Crystal & Space group & Method & Result \\
\hline
Ti$_{5}$CrRu$_{4}$ & P4/mmm & r2SCAN & EFG V$_{zz}$ (Cr) 1.90 ×10²¹ V/m²; η$_{Q}$(Cr) 0.00; Cr quadrupolar coupling magnitude 6.91 MHz; maximum chromium nuclear quadrupole resonance (NQR) frequency 3.45 MHz \\
LaCu4Ga8 & I4/mmm & r2SCAN & EFG V$_{zz}$ (La) 3.01 ×10²¹ V/m²; η$_{Q}$(La) 0.00; La quadrupolar coupling magnitude 15.0 MHz; maximum lanthanum nuclear quadrupole resonance (NQR) frequency 3.21 MHz; EFG V$_{zz}$ (Cu) -1.79 ×10²¹ V/m²; η$_{Q}$(Cu) 0.57 \\